Calculated properties

Within PBE+D3(BJ), CsSrCl3 (space group Cmcm) is found to have a hole mass (harmonic mean over directions) of 1.772 m_e.
BaCd2Sb2 (space group P-3m1) was studied in PBE, where its formation energy equals -0.55 eV per atom.
The point defect C(As) in MgCuAs (space group P4/nmm) (1 in 8) was studied in PBEsol, where its density of states within about 0.4 eV of the Fermi level equals 0.152 states/eV per atom.
Within LDA, a freestanding sheet of HfZrS4 (space group C2/m) (1 layer) is found to have a calculated smallest direct gap of 1.089 eV.
The (001) face of altaite (PbTe) (19.3 Å film) was studied in optB88-vdW, where its surface energy equals 0.34 J/m².
The point defect Mo(W) in a sheet of WSe2 (1 in 12) was studied in PBEsol, where its ionization potential equals 5.16 eV.
Within PET-OMAD-S (machine-learned potential), CuPt-ordered Ga2PAs(11-20) surface (8.0 Å film) is found to have a surface energy of 0.73 J/m².
Within SevenNet-l3i5 (machine-learned potential), SnSiGeO6 (space group P1) is found to have a formation energy of -1.90 eV per atom.
Within revPBE, Li2TaNbO6 (space group R-3) (remark: doubtful: it includes the strain energy of another functional's geometry) is found to have a formation energy of -2.55 eV per atom.
Sc3In2N5 (space group C2/m) was studied in PBE, where its mean electron effective mass equals 0.57 electron masses.
Pb6S3SeTe2 (space group P2/m) was studied in r2SCAN (remark: doubtful), where its mean electron effective mass equals 0.17 electron masses.
Within r2SCAN, HfTiN2 (space group C2) is found to have a density of states within about 0.4 eV of the Fermi level of 0.403 states/eV per atom.